Simulation summary

[r2SCAN+rVV10] CuAl2Sn2P5 (P1, triclinic): calculated band gap = 0.42 eV
[r2SCAN+rVV10] Ti3PtP2 (Pnma, orthorhombic): formation energy = -1.03 eV per atom
[r2SCAN+rVV10] Zr2OSe3 (Pnma, orthorhombic): magnetic moment = 0.00 μB per atom
[r2SCAN] WRu (Pmma): calculated band gap = 0.00 eV; vs observed: WRu (phase not stated): band gap 0 eV (a metal, no gap)
[r2SCAN+rVV10] InC2 (P-3): formation energy = 0.04 eV per atom
[G0W0@r2SCAN] Mg3Al3N5 (P1, triclinic), start: r²SCAN: least direct gap by G0W0 from r2SCAN = 4.41 eV, excess of the least direct gap over the band gap by G0W0 from r2SCAN = 0.03 eV
[r2SCAN] Zn2TiMoN4 (P63mc, hexagonal): calculated least direct gap = 0.80 eV
[r2SCAN] Fr2PtSb2 (Cmcm, orthorhombic): bulk modulus = 16 GPa
[r2SCAN+rVV10] Sc4As2S3 (C2/m, monoclinic): volume = 20.8 Å³ per atom
[r2SCAN] orthorhombic TiNiSi, (210) surface plane, nonmagnetic calculation: surface energy = 2.25 J/m²
[r2SCAN] YVCo3 (P4/nmm, tetragonal): largest atomic moment = 1.81 μB, magnetisation = 0.71 T, size of the spin polarisation at Fermi level = 13 %, lead of parallel spins over the best other order = 5 meV per magnetic atom
[r2SCAN+U] NiSc3O6 (P-3m1): calculated band gap = 0.00 eV
[r2SCAN] MnZr3N5 (P21/m, monoclinic): formation energy = -1.47 eV per atom
[r2SCAN] Co2PdS4 (Imma, orthorhombic): shear modulus = 47 GPa, Young's modulus = 122 GPa
[r2SCAN] Th2Tc3Fe (C2/m, monoclinic), nonmagnetic calculation: formation energy = 0.05 eV per atom
[HSE06] ScOsO4 (P-421m, tetragonal): mean altermagnetic splitting in HSE06 = 0.108 eV